First-principles data

GGA-PBEsol predicts that RhEuSi3 (I4mm) has a net magnetization of 1.3 μB/atom.
GGA-PBEsol predicts that europium hydride chloride (EuHCl) (P4/nmm) has a net magnetization of 2.3 μB/atom.
HISS predicts that the (100) face of VCuK2Se4 (Fddd) (6.9 Å thick layer) (remark: doubtful: the run may have ended in a false, metastable or unconverged electronic or spin state) has a net magnetization of 0.1 μB/atom.
r²SCAN+D3(BJ) predicts that AlZn4Ti5 (P4/mmm) has a net magnetization of 0.5 μB/atom.